{"compound": "LaPdP", "space_group": "F-43m", "method": "PBEsol", "harmonic mean of the directional hole effective masses [m0]": 0.213, "elastic stiffness coefficient c11 [GPa]": 148.1, "elastic stiffness coefficient c12 [GPa]": 76.78, "elastic stiffness coefficient c44 [GPa]": 0.04}
{"compound": "GaAl3AsSb3", "space_group": "R3m", "method": "r²SCAN", "harmonic mean of the directional hole effective masses [m0]": 0.166}
{"compound": "Cs2K2OAt2", "space_group": "I4/mmm", "method": "HSE06", "remark": "doubtful", "harmonic mean of the directional hole effective masses [m0]": 3.494}
{"compound": "K2TiCl2I4", "space_group": "C2/m", "method": "r2SCAN+D3(BJ)-ATM", "harmonic mean of the directional hole effective masses [m0]": 0.866}
{"compound": "Ba2YTaO6", "space_group": "C2/m", "method": "MGGAC", "remark": "doubtful", "harmonic mean of the directional hole effective masses [m0]": 3.506}
{"compound": "K2ScInI4Br2", "space_group": "P-1", "method": "LDA", "harmonic mean of the directional hole effective masses [m0]": 0.682}
{"compound": "TlIn4IBr4", "space_group": "Imm2", "method": "r²SCAN", "remark": "doubtful", "harmonic mean of the directional hole effective masses [m0]": 0.326}
{"compound": "Sc2Al3N5", "space_group": "Imm2", "method": "vdW-DF-cx", "remark": "doubtful", "harmonic mean of the directional hole effective masses [m0]": 4.243}